Simulation summary

According to WC, Ge substituting for B in BAlSb2 [R3m, rhombohedral] (1/7 substitution) (remark: doubtful: it includes the strain energy of another functional's geometry) has a substitutional energy of -0.85 eV.
According to r2SCAN, a neutral Ge-on-Ni antisite defect in RuNiGe4 [R-3m, rhombohedral] (24-atom supercell, elemental reference states) (remark: doubtful: it includes the strain energy of another functional's geometry) has a formation enthalpy of 1.82 eV.
According to HSE06@PBE, a 2D sheet of WMoTe4 [C2/m, monoclinic] (1-layer) has a calculated lowest direct band-gap energy E_dir of 1.675 eV.
According to PBE, ScInN2 [Pmmn, orthorhombic] (remark: without LO-TO splitting) has a highest Γ-point phonon frequency of 550 cm-1.
At the LDA level, CuInSnO4 [Imma, orthorhombic] shows a formation energy from the elements of -1.45 eV atom⁻¹.
According to PET-OMAD-S (machine-learned potential), the (11-20) surface of InGa2AlAs4 [R3m] (10.3 Å film) has a surface formation energy of 0.60 J m⁻².
At the PBEsol level, Sc substituting for Hf in HfC (hafnium monocarbide) [I4/mmm, tetragonal] (25% Sc-doped, under +0.5% (001) epitaxial strain) shows a unit cell dimension a of 3.272 Å, a c lattice constant of 4.609 Å, a ⟨d⟩ from the doped site to its 6 NNs of 2.318 Å and a volumetric strain based on volume per atom of -0.060 %.
At the PBEsol level, a neutral vacant Cu site in AgCuAl [P3m1, trigonal] (periodic cell with 27 atoms) shows a mean outward relaxation of the nearest neighbours around the defect of 0.004 Å and a largest atomic shift in the host crystal of 0.116 Å.